Calculated properties

rev-vdW-DF2 gives the H-transfer step from adsorbed CH3CNHCH to the Ru(0001) surface, CH3CNHCH* → CH3CNHC* + H* (remark: not checked against measurements) a reaction energy (each species adsorbed separately) of -0.28 eV.